DFT results

DFT-LDA run on In1 N2 Sc1 [P3m1] (remark: doubtful) finished: directional harmonic mean hole mass ⟨1/m_h*⟩⁻¹ = 0.659 mₑ